{"formula": "willemite-II Si3N4", "sg": "I-43d", "case": "neutral O interstitial, 56-atom cell, N-rich", "xc": "optB88-vdW", "remark": "doubtful: it includes the strain energy of another functional's geometry", "formation enthalpy [eV]": 1.9}